Simulation summary

PBE gives GdO (space group No. 216) (remark: not the ground state) a Fermi-surface average of vF of 1.886 10⁵ m/s and a maximum local spin moment of 6.877 μ_B.